DFT results

- monoclinic Sr4Ni4Sn2SiGe5 in Cm: HSE06 (remark: doubtful: it includes the strain energy of another functional's geometry) formation energy -0.5 eV/atom
- monoclinic HfZrS2Te2 in P2/m, free-standing 2D crystal, number of layers: 2: r²SCAN+D3(BJ) vacuum work function 5.1 eV
- hexagonal FeIrGa(10-10) in P-62m, 16.4 Å slab: LDA DOS near E_F (about ±0.2 eV) 0.793 states/eV per atom, spin polarization near E_F -24.81 %, maximum local spin moment 2.714 μB
- monoclinic WMo3Se2Te6 in Cm: LDA calculated max. energy gap near E_F 0.572 eV, calculated HOMO-LUMO gap 0.572 eV
- orthorhombic IrWO5 in Amm2, neutral tungsten-on-iridium antisite (W_Ir), relative to the pure elements, supercell of 28 atoms: HSE06 (remark: doubtful: it includes the strain energy of another functional's geometry) energy of formation -5.7 eV
- cubic Zr2Co6B in Fm-3m, neutral vacancy on the boron sublattice (V_B), 36-atom supercell: PBEsol DOS near E_F (about ±0.4 eV) 0.961 states/eV per atom, spin polarization near E_F -36.64 %, total spin moment m_s of the cell 12.69 μB, maximum local spin moment 0.883 μB
- La5NS4 in R-3m, (11-20) surface, 7.9 Å film: HSE06 vacuum work function 2.0 eV
- Y4AgZn in P4/mmm: LDA (VWN) calculated energy gap 0.0 eV